Simulation summary

HgNa2K2As2(0001) surface (R-3m), slab thickness = 9.4 Å
functional: HSE
calculated minimum direct band gap: 1.244 eV

LiCaGaN2 (P21/c), (010) surface, 6.9 Å film
functional: r²SCAN+D4
calculated minimum direct band gap: 2.092 eV